Simulation summary

1. MgCu3S2Te2 (space group C2): SevenNet-0 (machine-learned potential) atomic volume 22.2 Å³ per atom
2. Cu<sub>4</sub>Pd<sub>4</sub>Mn (space group I4/mmm): DFT-LDA (remark: doubtful: it includes the strain energy of another functional's geometry) ΔE<sub>f</sub> -0.06 eV atom⁻¹
3. Ga12Te3Se3S4 (space group P2/m): DFT (r2SCAN) (remark: doubtful: it includes the strain energy of another functional's geometry) ΔE<sub>f</sub> -0.28 eV atom⁻¹
4. PtPd5Ag4 (space group P4/mmm): MACE-MPA-0 (machine-learned potential) lowest optical-branch frequency at the BZ center (negative for an imaginary mode) 35.32 cm⁻¹
5. MoTe<sub>2</sub> (space group P-6m2), 2D sheet, N = 3 layers: r2SCAN+rVV10 nearest-neighbor distance averaged over all atoms 2.720 angstrom, geometric thickness (center to center of the outermost atoms) 17.96 angstrom, average layer-to-layer distance 7.188 angstrom
6. In<sub>7</sub>P<sub>2</sub>As<sub>3</sub>Sb<sub>2</sub> (space group Cm), aluminum substitutional on indium (Al<sub>In</sub>) (site 1 of 7), 1 out of 21: r2SCANh (remark: doubtful: the cell isn't fully relaxed) calculated energy gap between occupied and unoccupied states 0.149 eV
7. VCa<sub>2</sub>O<sub>4</sub> (010) (space group Pbam), film thickness 9.2 Å: DFT (PBEsol) highest spin moment of any atom 0.810 μB
8. SnGa<sub>5</sub>Ba<sub>5</sub> (space group P-6m2), mercury substitutional on gallium (Hg<sub>Ga</sub>) (3-fold site), 1 out of 20: DFT (r2SCAN) DOS within ~0.4 eV of E<sub>F</sub> 0.337 states/eV per atom